Q: What does r2SCAN+rVV10 give for Na4PtO2(OH)2 (space group Cmmm)?
A: The net magnetization is 0.00 μ_B/atom.

Task: estimate the r2SCAN result for titanium monoaluminide (space group R-3m) (remark: the magnetic order is undecided).
Answer: net magnetization 0.00 μ_B/atom

Q: What does HSE06+D3 give for AlBePTe (space group R3m)?
A: The net magnetization is 0.00 μ_B/atom.

Task: estimate the r2SCAN+U result for chromium(III) molybdate (space group C2/c).
Answer: net magnetization 0.00 μ_B/atom

Q: What does r2SCAN give for Ca2PtO4 (space group Pbam)?
A: The net magnetization is 0.00 μ_B/atom.

Task: estimate the r2SCAN result for SbSc3Si (space group P4/nmm).
Answer: net magnetization 0.00 μ_B/atom

Q: What does HSE06 give for BaF2Ga2Ge2Mg2O10Zn (space group C2)?
A: The net magnetization is 0.00 μ_B/atom.

Task: estimate the r2SCAN+rVV10 result for BiIn3Mg3 (space group Cmmm).
Answer: net magnetization 0.00 μ_B/atom

Q: What does r2SCAN give for AlO12P3W (space group R-3)?
A: The net magnetization is 0.00 μ_B/atom.

Q: What does r2SCAN give for Ir2SnTeTi2 (space group I-42d)?
A: The net magnetization is 0.00 μ_B/atom.

Q: What does r2SCAN+U give for I3InV (space group Cmcm) (remark: the magnetic order is undecided)?
A: The net magnetization is 0.00 μ_B/atom.

Q: What does r2SCAN+U give for Al2As2Ni2O9 (space group P-1)?
A: The net magnetization is 0.00 μ_B/atom.

Q: What does r2SCAN give for Mo3ReSi8 (space group Pm)?
A: The net magnetization is 0.00 μ_B/atom.

Q: What does r2SCAN give for Ge3K2P2S10Sc12 (space group C2/m)?
A: The net magnetization is 0.00 μ_B/atom.

Task: estimate the r2SCAN result for As2Nb3S2 (space group P63/mmc).
Answer: net magnetization 0.00 μ_B/atom

Task: estimate the r2SCAN+rVV10 result for Li3Rh4AgCd4Sn4 (space group P-42m) (remark: the magnetic order is undecided).
Answer: net magnetization 0.00 μ_B/atom